Computed values

Sc4O3N2 in Cmcm, No. 63, neutral vacancy on the nitrogen sublattice (V_{N})
functional: r²SCAN
total magnetic moment difference (cell with one vacancy minus perfect cell): 0.00 μB

LiZnTi4O8 in F-43m, neutral O vacancy
functional: r²SCAN
total magnetic moment difference (cell with one vacancy minus perfect cell): -1.3 μB

Mg9PdSi10P20 in I-4, No. 82, neutral vacancy on the magnesium sublattice (V_{Mg})
functional: r²SCAN
total magnetic moment difference (cell with one vacancy minus perfect cell): 0.00 μB

Zr3GeO8 in Fmm2, No. 42, neutral vacancy on the oxygen sublattice (V_{O})
functional: r²SCAN
total magnetic moment difference (cell with one vacancy minus perfect cell): 0.00 μB

InTi4N5 in P-31m, No. 162, neutral vacancy on the indium sublattice (V_{In})
functional: r²SCAN
total magnetic moment difference (cell with one vacancy minus perfect cell): 0.00 μB

Cs7K2Ag3As2I6 in R-3m, No. 166, neutral vacancy on the iodine sublattice (V_{I})
functional: r²SCAN+rVV10
total magnetic moment difference (cell with one vacancy minus perfect cell): 1 μB

Ca2Cd15Al2Si6O32 in P-1, No. 2, neutral vacancy on the cadmium sublattice (V_{Cd})
functional: r²SCAN
remark: unsure
total magnetic moment difference (cell with one vacancy minus perfect cell): 0.00 μB

Pt2GaGeSe8 in P2/m, No. 10, neutral vacancy on the selenium sublattice (V_{Se})
functional: r²SCAN
total magnetic moment difference (cell with one vacancy minus perfect cell): 0.00 μB

Ca3HfZn10 in Immm, No. 71, neutral vacancy on the hafnium sublattice (V_{Hf})
functional: r²SCAN
total magnetic moment difference (cell with one vacancy minus perfect cell): 0.00 μB

Ba2NiNbO6 in R-3m, No. 166, neutral vacancy on the oxygen sublattice (V_{O})
functional: r²SCAN+U
total magnetic moment difference (cell with one vacancy minus perfect cell): 2 μB

TlAgZn2Se4 in I-42m, neutral Tl vacancy
functional: r²SCAN
total magnetic moment difference (cell with one vacancy minus perfect cell): 1.44 μB

Sr4SiSe2 in I-42d, No. 122, neutral vacancy on the selenium sublattice (V_{Se})
functional: r²SCAN
total magnetic moment difference (cell with one vacancy minus perfect cell): 0.00 μB

TlY3O6 in Ia-3, No. 206, neutral vacancy on the oxygen sublattice (V_{O})
functional: HSE06
total magnetic moment difference (cell with one vacancy minus perfect cell): 0.00 μB

NaSi6N4 in P1, No. 1, neutral vacancy on the nitrogen sublattice (V_{N})
functional: r²SCAN
total magnetic moment difference (cell with one vacancy minus perfect cell): 0.00 μB

Li3Mg2NbO6 in C2/m, No. 12, neutral vacancy on the oxygen sublattice (V_{O})
functional: HSE06
total magnetic moment difference (cell with one vacancy minus perfect cell): 0.00 μB

MoSi2O7 in Cc, No. 9, neutral vacancy on the oxygen sublattice (V_{O})
functional: r²SCAN+U
total magnetic moment difference (cell with one vacancy minus perfect cell): 0.00 μB